Computed values

Formula  Case  Theory  Remark  ΔΔE_ads vs. clean surface (positive = weaker binding) [eV]
chd adsorbed on Ru(0001) precovered with 1.3 dmpd per nm²  1.59 nm² cell, chd: 1,3-cyclohexadiene, dmpd: 2,4-dimethylpentadienyl  optB88-vdW//rev-vdW-DF2  the same calculation in rev-vdW-DF2 missed its lab check on clean surfaces; the clean surface's cell may differ in width  0.27
Ir(EtCp)(CO)2 adsorbed on Ir(111) precovered with 7.4 O per nm²  simulation cell of 1.61 nm² in the surface plane  r2SCAN+rVV10//rev-vdW-DF2  the same calculation in rev-vdW-DF2 missed its lab check on clean surfaces; an adsorbate's ring lies on the surface, and has nearly left its metal  1.59
MoO2(acac)2 adsorbed on Mo(321) precovered with 9.0 NH per nm²  1.67 nm² cell, acac: acetylacetonate  RPBE//rev-vdW-DF2  the same calculation in rev-vdW-DF2 missed its lab check on clean surfaces; the layer rearranges into a higher form than its reference, and a lower one may exist; an adsorbed state may be short-lived; the search may have missed a lower arrangement of the layer; it binds differently on the clean surface  2.84